Simulation summary

Q: What does r²SCAN+rVV10 give for the etch step (*Ge)SiHCl2 + HF(g) → *GeH + SiHCl2F(g) (HF breaking the last Si-Ge back bond) on Ge(111), with one H on each top Ge atom (1.25 nm² cell) (remark: its k-points omit Γ, so the gap may be too wide)?
A: The highest occupied orbital energy of the initial slab on the absolute vacuum scale is -4.91 eV, the lowest unoccupied orbital energy of the initial slab on the absolute vacuum scale is -3.42 eV and the E_HOMO of the reacted slab (E_vac = 0, any gas product removed) is -4.69 eV.

Task: estimate the r²SCAN+rVV10 result for the reaction B-O-H* + Sn(NMe2)4 → B-O-Sn(NMe2)3* + HNMe2 (next cycle's ligand exchange; following O-H* + BCl3 → O-BCl2* + HCl and then O-BCl2* + H2O → O-BCl(OH)* + HCl and then O-BCl(OH)* + H2O → O-B(OH)2* + HCl; the grafted B is bonded to one O of the surface) on α-cristobalite SiO2(101) with 4.9 single silanols per nm² (1.63 nm² cell).
Answer: post-reaction HOMO level of the slab relative to E_vac (any gaseous by-product removed) -5.32 eV, E_LUMO of the reacted slab vs. vacuum (any gas-phase product removed) -1.76 eV and outward dipole of the supercell after the reaction and removal of any gaseous by-product, minus that of the pre-reaction surface 1.00 e Å

Task: estimate the r²SCAN+rVV10 result for the reaction N-H* + B(OiPr)3 → N-B(OiPr)2* + iPrOH (first ligand exchange) on NH2/NH-terminated β-Si3N4(0001) (6.0 and 6.0 nm⁻², respectively) (1.50 nm² supercell).
Answer: post-reaction HOMO level of the slab relative to E_vac (any gaseous by-product removed) -4.28 eV, E_LUMO of the reacted slab vs. vacuum (any gas-phase product removed) -0.60 eV and outward dipole of the supercell after the reaction and removal of any gaseous by-product, minus that of the pre-reaction surface -0.03 e Å

Q: What does r²SCAN+rVV10 give for a neutral Sb atom on Si's site in clean P/Si(001)-2×1 (2.36 nm² supercell) (remark: a carrier lies partly on the slab's underside; its k-points omit Γ, so the gap may be too wide)?
A: The slab HOMO level with Sb in the first subsurface atomic layer, relative to vacuum is -5.24 eV and the lowest unoccupied level of the slab with Sb in the second atomic layer, relative to vacuum is -4.86 eV.